Calculated properties

compound & space group & system & theory & remark & result \\
\hline
amorphous HfO2 with 6.7 OH per nm² & - & reaction O-H* + Hf(NMe2)4 → O-Hf(NMe2)3* + HNMe2 (Hf(NMe2)4 = tetrakis(dimethylamido)hafnium) at a full inhibitor layer of benzenethiol (bound by PhSH + OH* → C6H5S* + H2O; 4.2 per nm²), less one molecule per cell,, 1.19 nm² cell, gas at 10 Pa & transition-state theory on r2SCAN+rVV10 & not checked against measurements; a surface atom is drawn up, over an unknown barrier; from a constrained structure, not a true saddle; one patch of a glass that a learned potential made; the separated products may be too high; with estimated vibrations & lg(r$_{net}$ / s⁻¹) per site, competing pathways excluded, T = 150 °C -13.8; lg(r$_{net}$ / s⁻¹) per site, competing pathways excluded, T = 250 °C -12.2; lg(r$_{net}$ / s⁻¹) per site, competing pathways excluded, T = 350 °C -11.1 \\
reaction PbF$_{2}$(g) + e⁻ → PbF⁺(g) + F(g) + 2e⁻ & - & - & PBE0-D3(BJ)//ωB97X-D3(BJ) & not checked against measurements & minimum energy thermochemically required for the reaction at 0 K 11.89 eV \\
T-phase (P42/nmc) ZrO$_{2}$ (112) film with 8 layers of metal ions and vacuum on both sides & - & 3 adsorbed HCl per face per 37 Å² surface unit cell, indices based on a 3.6 × 3.6 × 5.2 Å unit cell & one-shot HSE06 on r2SCAN+rVV10 orbitals and geometries & not checked against measurements; it may have no barrier to the lower form; only metastable & surface energy (mean of both faces, relative to the crystal and free HCl at 0 K) -0.32 J m-2; E$_{rel}$ w.r.t. monoclinic P21/c bulk and HCl(g) at 0 K 5.7 meV per cation; average adsorption energy E$_{ads}$ per HCl molecule, referenced to the clean slab (negative if favourable) -1.478 eV \\
alpha-quartz SiO2 & P3221 & C on O's site next to Sn on Si's site, charge -1, spin 1/2, about C1 symmetry, nucleus: Sn with 3 O at 1.96 Å and 1 C at 2.02 Å, part of the defect, 2.02 Å from the atom with the most spin & r2SCAN on HSE06 geometries & the isotropic part lacks core polarization & isotropic ¹¹⁹Sn hyperfine coupling constant A$_{iso}$ 688 MHz; axial hyperfine parameter b(¹¹⁹Sn) in A∥ = a + 2b -34.7 MHz \\
ionization equilibrium [Ru(OH)$_{3}$(H$_{2}$O)$_{3}$]⁺ ⇌ H⁺ + [Ru(OH)$_{4}$(H$_{2}$O)$_{2}$] in aqueous media & - & - & r2SCAN-D4/SMD//B3LYP-D4 with 12 explicit outer waters & the same calculation in ωB97M-V/SMD missed its lab check; the method's mean absolute error on like measurements is 2.6 log units & negative base-10 logarithm of the acid dissociation constant at 25 °C 0.7 \\
gaseous YCl3 & - & name: yttrium trichloride & binary-encounter-Bethe (BEB) theory on Hartree-Fock orbitals with an ωB97M-V threshold & not checked against measurements; Hartree-Fock's electronic state may differ from DFT's & total ionisation cross section σ$_{ion}$ for 12 eV electrons 0.0465 Å²; total ionisation cross section σ$_{ion}$ for 15 eV electrons 1.73 Å²; total ionisation cross section σ$_{ion}$ for 20 eV electrons 5.22 Å²; total ionisation cross section σ$_{ion}$ for 30 eV electrons 9.32 Å²; total ionisation cross section σ$_{ion}$ for 50 eV electrons 12.5 Å²; total ionisation cross section σ$_{ion}$ for 70 eV electrons 13.1 Å² \\
tantalum trialuminide & I4/mmm, #139 & random distribution of tantalum vacancies, D0_22 phase, defects on 25% of Ta sites, or 6.2 per 100 total sites, no lattice vibrations, isotropic average & LDA + Kubo-Greenwood on PBEsol geometries & not checked against measurements; the true value may be far higher, owing to localization; the host has few or slow carriers, so it may be off severalfold; spin-orbit coupling, which is left out, would probably raise it & ρ$_{res}$ 290 micro-ohm cm; residual resistivity per unit defect concentration 46 μΩ cm per % of sites \\
gas-phase dissociation Rh(acac)⁻ → Rh⁻ + acac & - & acac: acetylacetonato & ωB97M-V//ωB97X-D3(BJ) & not checked against measurements; a ground state's spin is unsure; spin-contaminated; an atom's spin-orbit lowering may be too small & energy of dissociation at 0 K 2.99 eV \\
clean Si(001)-2×1 & - & band of the antisymmetric Si-Cl stretch of Cl bonded to Si (one mode per cell) at the reacting site after the step SiH2Cl2(g) → SiHCl2* + H* (at the two atoms of one dimer (bare Si and bare Ge)), 2.4 nm² cell & rev-vdW-DF2 & not checked against measurements; the product may have lower forms & IR intensity per cell with the field normal to the surface 1.2 km/mol \\
RhBr(CO)$_{2}$ → Rh(CO)$_{2}$ + Br (gas phase) & - & - & ωB97M-V//ωB97X-D3(BJ) & not checked against measurements & D_0 3.09 eV \\
a-Al$_{2}$O$_{3}$ slab with 7.2 surface OH per nm² & - & reaction Mo(CO)6 → Mo(CO)5* + CO at a full inhibitor layer of trichloro(propyl)silane (bound by Si(nPr)Cl3 + H* → SiC3H7Cl2* + HCl; 2.7 per nm²), surface cell area 1.11 nm² & HSE06-D3(BJ)//r2SCAN+rVV10 & not checked against measurements; a higher saddle may lie on the way; one patch of a glass that a learned potential made; the slab has a lower form & E$_{TS}$ relative to the separated reactants 2.90 eV; surface reaction barrier starting from the adsorbed state 3.68 eV \\
wurtzite GaN with 33.3% Er on the cation sublattice & - & zero stress, single Ga$_{32}$Er$_{16}$N$_{48}$ SQS, monodomain state & r²SCAN & not checked against measurements & C$_{11}$ 243 GPa; C$_{12}$ 126 GPa; C$_{13}$ 116 GPa; C$_{33}$ 220 GPa; C$_{44}$ 66 GPa \\
underdense amorphous InGaZnO$_{4}$ of density 5.53 g/cm³ & - & In atom (bonded to 5 O; 3.47 Å from the defect) at interstitial H (charge +1; as a hydroxyl; nearest metals Ga at 2.4 Å, In at 2.7 Å, Ga at 2.8 Å, Zn at 2.9 Å and In at 3.5 Å) & r²SCAN & such values missed their lab check, which had only other elements; a learned potential made the glass & C_Q (e²qQ/h) of ¹¹⁵In -257 MHz; quadrupole asymmetry parameter η 0.65 \\
aluminum antimonide & - & Be$_\text{Al}$ center, net charge -1 e & HSE06 & - & on-site IFC of Be (isotropic) 6.1 eV/Å² \\
gaseous Rh(EtCp)(C2H4)⁺ & - & doublet, cation of: (ethylcyclopentadienyl)(ethylene)rhodium & ωB97X-D3(BJ) & - & zero-point vibrational energy (ZPVE) 5.335 eV \\
In-Zn-O in the amorphous phase (In:Zn at. ratio 1:5) & - & Zn atom (bonded to 5 O at 2.06 to 2.09 Å), defect-free quenched configuration #1 & r²SCAN & such values missed their lab check; a learned potential made the glass & C_Q(⁶⁷Zn) 14.7 MHz; quadrupole asymmetry parameter η 0.46 \\